DFT-r2SCAN run on ScTi3N (Pmn21) finished: crystal density = 4.27 g/cm^3, energy above the convex hull of competing phases = 86 meV/atom, cohesive energy = 5.37 eV/atom, DOS at EF = 0.71 per eV per atom
DFT-HSE06 run on trigonal MgBe2N2 (P-3m1, #164) finished: computed min. direct gap = 6.63 eV, crystal density = 3.11 g/cm^3, energy above the convex hull of competing phases = -96 meV/atom
r2SCAN+U run on LiFeO2 (P41212), (101) surface (remark: may be polar) finished: surface energy per unit area = 1.28 J m-2
the study of a defect in DD-RSH-CAM (with r2SCAN+rVV10's lattice and size correction) run on orthorhombic SiAs2 (Pbam), interstitial H finished: DD-RSH-CAM acceptor transition level of the defect relative to the valence band maximum = 0.95 eV, min(ET − EV, EC − ET) for the deepest defect level in DD-RSH-CAM = 0.64 eV, DD-RSH-CAM donor ionization energy of interstitial hydrogen (level below EC) = 0.64 eV, formation energy of interstitial H⁺ with the Fermi level at the valence band maximum (DD-RSH-CAM, H2 gas reference) = 0.77 eV
DFT-r2SCAN run on monoclinic SrCa3Sn4O12 (Pm, #6), (100) surface finished: surface energy per unit area = 1.42 J m-2
DFT-r2SCAN run on rhombohedral KTaWO6 (R3m, #160) finished: high-frequency dielectric constant ε∞ (r2SCAN) = 5.12
DFT-r2SCAN run on hexagonal SrAcIn (P6_3/mmc, #194) finished: volume per atom = 37.5 Å3/atom
DFT-r2SCAN run on tetragonal Ti2WGa (P4/mmm, #123), (001) surface (remark: on the Ti side of (001), with the saddle 0.64 eV below the gas) finished: energy barrier for dissociating gaseous H2O on the surface (r²SCAN) = 0.00 eV
DFT-r2SCAN run on orthorhombic barium orthosilicate finished: CBM effective mass = 0.78 mₑ
DFT-r2SCAN run on Mg6TiO8 (Fm-3m) finished: crystal density = 3.57 g/cm^3, energy above the convex hull of competing phases = 32 meV/atom, cohesive energy = 5.54 eV/atom
r2SCANh run on cubic Zn7MnIn16O32 (P-43m, #215) finished: formation enthalpy = -1.78 eV/atom
spin-polarised G₀W₀@r2SCAN run on rhombohedral AlVO3 (R-3, #148), start: r²SCAN finished: r²SCAN-based G₀W₀ offset of the lowest unoccupied d level above the conduction band edge = 0.00 eV
DFT-r2SCAN run on rhombohedral Sr3Sb2O8 (R-3m, #166) finished: net magnetic moment μ = 0.00 μ_B/atom
DFT-r2SCAN run on trigonal MnAl3 (P-3m1, #164) (remark: the magnetic order is undecided) finished: max. atomic moment = 2.92 μB, μ_0M_s = 0.06 T, spin polarization ratio at the Fermi energy (absolute value) = 3 %, E(lowest non-FM order) − E(FM) = -19 meV per magnetic atom
DFT-r2SCAN run on monoclinic sodium aurate (NaAuO2) (P2_1/c, #14), (100) surface (remark: may be polar) finished: surface energy per unit area = 1.80 J m-2
DFT-r2SCAN run on tetragonal Ho2Au2In (P4/mbm, #127) finished: shear modulus of elasticity = 36 GPa, Young's modulus of elasticity = 97 GPa
r2SCAN with independent particles and HSE06's gap, where absorption reaches 1 per μm run on tetragonal MgGa2GeN4 (I-42m, #121), gap: HSE06, wavelength: 589, thickness: 500 finished: photon energy at which the absorption coefficient reaches 1 μm⁻¹ = 3.45 eV
DFT-r2SCAN run on hexagonal LaNi2Al3 (P6/mmm, #191), elements: metals finished: lowest energy change on exchanging the positions of two dissimilar atoms = 0.80 eV
DFT-r2SCAN run on rhombohedral Cu2MgP2S6 (R3, #146) finished: formation enthalpy = -0.60 eV/atom
r2SCAN+rVV10 run on kyawthuite (bismuth antimonate), (100) surface finished: ionization potential = 5.61 eV
r2SCAN with independent particles and r2SCANh's gap, at long wavelengths run on Mg4Hg4Si8P15N (P1), gap: own, wavelength: 589, thickness: 500 finished: independent-particle refractive index in the long-wavelength limit = 3.02, Δn(ω→0) in the IPA = 0.102
DFT-r2SCAN run on triclinic Co13Ir2 (P-1, #2) (remark: 54% if the elements aren't told apart) finished: area fraction of the dominant facet family in the Wulff shape = 15 %
DFT-r2SCAN run on KNaMg3O4 (P-1) finished: computed electronic band gap = 3.35 eV
DFT-r2SCAN run on CuCd2GaS4 (Cm), (11-1) surface finished: surface energy per unit area = 0.37 J m-2
DFT-r2SCAN run on triclinic Nb16CoRu8B16 (P1, #1), spin-unpolarized finished: crystal density = 8.58 g/cm^3, cohesive energy = 6.83 eV/atom, DOS at EF = 0.515 per eV per atom
DFT-r2SCAN run on hexagonal GdNi2Al3 (P6/mmm, #191) finished: formation enthalpy = -0.66 eV/atom
DFT-r2SCAN run on HfNi6Si4 (R-3m) finished: volume per atom = 11.8 Å3/atom
DFT-r2SCAN run on monoclinic SrMo5O8 (P2_1/c, #14) finished: net magnetic moment μ = 0.00 μ_B/atom
DD-r2SCANH with spin-orbit coupling run on spinel zinc gallate finished: computed electronic band gap = 5.62 eV
DFT-r2SCAN run on Cu2HgSiS4 (Pmn21) finished: computed min. direct gap = 0.73 eV
r2SCAN+U run on rhombohedral barium orthovanadate (Ba3V2O8) (R-3m, #166) finished: bulk modulus B0 = 79 GPa
DFT-r2SCAN run on tetragonal La3Ir2B2N3 (I4/mmm, #139), (112) surface finished: electron work function = 2.78 eV